Computed values

When Sr<sub>4</sub>Be<sub>4</sub>Si<sub>19</sub> (I-43m) is calculated with r2SCAN, the formation energy is -0.15 eV/atom.
We ran r2SCAN on a (10-2)-oriented surface of V<sub>8</sub>WGe (P2/m) and found that its surface energy is 2.75 J/m2.
When LiCuVO<sub>4</sub> (Imma) is calculated with r2SCAN+U, the shear modulus is 52 GPa and the Young's modulus is 134 GPa.
We ran r2SCAN on LiV<sub>7</sub>As<sub>8</sub> (C2/m) and found that its density is 6.08 g/cm³, its cohesive energy is 4.19 eV/atom and its states at Fermi level is 0.372 per eV per atom.
We ran r2SCAN on NaFe<sub>4</sub>N<sub>4</sub> (I4/m) and found that its density is 4.93 g/cm³, its energy above competing phases is -1 meV/atom, its cohesive energy is 4.49 eV/atom and its states at Fermi level is 0.14 per eV per atom.
We ran r2SCAN+rVV10 on Sn2GeO6 (P42/mnm) and found that its net magnetic moment is 0.00 μB/atom.
When SnOS (R-3m) is calculated with r2SCAN+rVV10, the volume is 17.0 Å³/atom.
We ran r2SCAN on BaW<sub>2</sub>O<sub>7</sub> (P2<sub>1</sub>/c) and found that its formation energy is -2.62 eV/atom.